crystal & case & theory & remark & log10(k_obs/s⁻¹) under pseudo-first-order conditions, 100 Pa co-reactant, 200 °C & log10(k_obs/s⁻¹) under pseudo-first-order conditions, 100 Pa co-reactant, 300 °C & log10(k_obs/s⁻¹) under pseudo-first-order conditions, 100 Pa co-reactant, 400 °C \\
\hline
gas-phase reaction MoO2Br2 + SiH4 → MoO2HBr + SiH3Br & - & transition-state theory on ωB97M-V//PBE0-D3(BJ) & not checked against measurements & -9.4 & -7.3 & -5.8 \\
gas-phase reaction SiH2(NEt2)2 + H2O → SiH2(NEt2)(OH) + HNEt2 & - & transition-state theory on ωB97M(2)//PBE0-D3(BJ) & not checked against measurements; the barrier from the reactants' complex may be much higher & -6.0 & -4.7 & -3.7 \\
the gas-phase reaction MoCpMe(CO)3 + H2 → MoCpH(CO)3 + CH4 & - & transition-state theory on ωB97M-V//PBE0-D3(BJ) & not checked against measurements; oxidative addition wasn't searched & -17.5 & -13.6 & -10.9 \\
gas-phase reaction MoOCl3 + H2 → Mo(O)HCl2 + HCl & - & transition-state theory on CCSD(T)//PBE0-D3(BJ) & not checked against measurements & -6.9 & -5.0 & -3.6 \\
gas-phase reaction Zr(MeCp)2Me(OMe) + HF → Zr(MeCp)MeF(OMe) + MeCpH & - & transition-state theory on ωB97M-V//PBE0-D3(BJ) & not checked against measurements; the barrier from the reactants' complex may be much higher & -3.1 & -2.2 & -1.5 \\
the gas-phase reaction SnCl4 + NH3 → SnCl3(NH2) + HCl & - & transition-state theory on CCSD(T)//PBE0-D3(BJ) & not checked against measurements; the saddle lies below the separated products; the barrier from the reactants' complex may be much higher & -3.9 & -2.7 & -1.8 \\
gas-phase reaction NiCl2 + H2 → NiHCl + HCl & - & transition-state theory on ωB97M-V & not checked against measurements; the saddle lies below the separated products; the program warned about an electronic state; oxidative addition wasn't searched & -6.9 & -4.7 & -3.2 \\
gas-phase reaction YI3 + H2O → YI2(OH) + HI & - & transition-state theory on ωB97M(2)//PBE0-D3(BJ) & not checked against measurements; the saddle lies below the separated products; the reactants first form a complex; the barrier from the reactants' complex may be much higher & 4.5 & 5.0 & 5.2 \\
the gas-phase reaction B(NEtMe)3 + NH3 → B(NH2)(NEtMe)2 + HNEtMe & - & transition-state theory on ωB97M-V//PBE0-D3(BJ) & not checked against measurements; the barrier from the reactants' complex may be much higher & -11.2 & -8.9 & -7.2 \\
gas-phase reaction LaCp3 + NH3 → LaCp2(NH2) + CpH & - & transition-state theory on r2SCAN-D4//PBE0-D3(BJ) & not checked against measurements; the saddle lies below the separated products; the barrier from the reactants' complex may be much higher & -4.9 & -3.5 & -2.5 \\
gas-phase reaction Ga(hfac)3 + H2O → Ga(OH)(hfac)2 + Hhfac & hfac: hexafluoroacetylacetonato & transition-state theory on ωB97M-V//PBE0-D3(BJ) & not checked against measurements; the saddle lies below the separated products; the barrier from the reactants' complex may be much higher & -5.9 & -4.5 & -3.5 \\
gas-phase reaction SiH2(NMe2)2 + H2O → SiH2(NMe2)(OH) + HNMe2 & - & transition-state theory on ωB97M-V//PBE0-D3(BJ) & not checked against measurements; the barrier from the reactants' complex may be much higher & -5.1 & -3.9 & -2.9 \\
the gas-phase reaction Hf(OMe)4 + NH3 → Hf(NH2)(OMe)3 + MeOH & - & transition-state theory on CCSD(T)//PBE0-D3(BJ) & not checked against measurements; the saddle lies below the separated products; the barrier from the reactants' complex may be much higher & -1.8 & -0.9 & -0.2 \\
the gas-phase reaction Ir(acac)(CO)2 + H2 → IrH(CO)2 + Hacac & acac: acetylacetonato & transition-state theory on r2SCAN-D4//PBE0-D3(BJ) & not checked against measurements; the saddle lies below the separated products; oxidative addition wasn't searched & -9.5 & -7.0 & -5.3 \\
gas-phase reaction SiH3(NiPr2) + HF → SiH3F + HNiPr2 & - & transition-state theory on ωB97M-V//PBE0-D3(BJ) & not checked against measurements; the barrier from the reactants' complex may be much higher & 0.9 & 1.1 & 1.2 \\
the gas-phase reaction BMe3 + H2S → BMe2(SH) + CH4 & - & transition-state theory on r2SCAN-D4//PBE0-D3(BJ) & not checked against measurements; the barrier from the reactants' complex may be much higher & -6.4 & -4.9 & -3.8 \\